Simulation summary

At the GGA-PBEsol level, TaW3B4 [Pmm2, no. 25] shows a magnetic moment of 0.00 μB per atom.
At the r2SCAN meta-GGA level, the (301) CuAu6Zn2 surface [P4_2/mnm, no. 136] shows a surface energy σ of 0.94 J/m2.
According to r2SCAN meta-GGA, stannite-type CuZn2GaS4 has a crystal density of 4.27 g/cm^3, a decomposition energy (negative if stable) of 3 meV per atom and a cohesive energy per atom of 3.52 eV atom⁻¹.
At the r2SCAN meta-GGA level, the (001) surface of Y4GaGe3 [Pmm2] shows a surface energy σ of 0.99 J/m2.
At the r2SCAN meta-GGA level, Zr2Ir3Si5 [Ibam, no. 72] shows a shear elastic modulus of 80 GPa and an E of 213 GPa.
According to r2SCAN meta-GGA, CaBi4O8 [P-1, no. 2] has a V/N of 16.8 Å3/atom.
According to r2SCAN meta-GGA, the (110) surface of BaPt2Zn9 [I41/amd] has a work function φ of 3.22 eV.
At the r2SCAN meta-GGA level, the (111) Hf2GaGe surface [P2_1/m, no. 11] shows a surface energy σ of 1.56 J/m2.
According to the study of a defect in HSE06 (with r2SCAN's lattice and size correction), interstitial O in Ca3MoO6 [R-3] has a HSE06-predicted photoluminescence peak of the defect of 0.95 eV and a classical defect capture barrier ΔE_b from HSE06 of 0.15 eV.
At the r2SCAN+rVV10 level, the (11-4) HgGa4As4S surface [Cm, no. 8] shows an ionization potential (semilocal DFT) of 5.25 eV and an electron affinity E_ea calculated with a semilocal XC functional of 4.35 eV.
At the r2SCAN+rVV10 level, K3VSe4 [I-42m, no. 121] shows a magnetic moment of 0.00 μB per atom.
At the r2SCAN meta-GGA level, NiAsO4 [I4_1md, no. 109] shows a magnetic moment of 0.17 μB per atom.
At the HSE06 hybrid DFT level, CdS2O6F2 [R-3, no. 148] shows a calculated E_gap of 6.55 eV.
According to r2SCAN meta-GGA, Hf8Ti24N32Cl [Amm2, no. 38] (spin-unpolarized) has a crystal density of 7.59 g/cm^3, a cohesive energy per atom of 6.69 eV atom⁻¹ and a Fermi-level density of states of 0.392 per eV per atom.
At the r2SCAN meta-GGA level, the (100) surface of AuGe32Si31 [P-43m] shows a surface energy σ of 1.27 J/m2.
According to r2SCAN meta-GGA, fluorine in an interstitial position (F_i) in Zr3Zn3N [Fd-3m, no. 227] has a binding energy E_b of one inserted F atom of 3.71 eV, a volume occupied by a single inserted F atom of 1.0 Å^3 and a ΔM_tot of the cell on adding one F atom of 0.00 Bohr magnetons.
At the TDDFT on the F centre (PBE0, in an embedded cluster) level, Ca2OSe [P4/nmm, no. 129] shows a mean F-center absorption energy (TDDFT) of 2.60 eV, a F-centre excitation energy (lowest band component, TD-DFT) of 2.43 eV and a TD-DFT splitting of the F-centre absorption band of 0.53 eV.
According to r2SCAN meta-GGA, SrY [P-3m1] has a magnetic moment of 0.36 μB per atom.
According to r2SCAN meta-GGA, the (01-15) Y8CN3 surface [R-3m, no. 166] has a surface energy σ of 1.11 J/m2.
At the r2SCANh level, Hf7Sn(CN2)16 [C2, no. 5] shows a calculated E_gap with SO coupling of 3.56 eV, a crystal density of 3.72 g/cm^3 and a decomposition energy (negative if stable) of 46 meV per atom.
At the r2SCAN+rVV10 level, Sb4Te3Se3 [R3m, no. 160] shows a bulk modulus of 33 GPa.
At the r2SCAN meta-GGA level, HfPtAl [P-62c, no. 190] shows an elongation of the crystal's equilibrium form of 1, an ECS flatness of 1.124, a Wulff area fraction of the main facet family of 44 %, an average surface energy γ_avg of the Wulff particle of 1.98 J/m2, an E_f of a 5 nm nanoparticle of -0.851 eV atom⁻¹ and an ECS sphericity of 0.96.
At the r2SCAN+rVV10 level, the (010) RbSn3Te4 surface [Cmmm, no. 65] shows a work function φ of 4.28 eV.
According to r2SCAN+U, Mg2MnF6 [P-31m, no. 162] has an E_f of -3.53 eV atom⁻¹.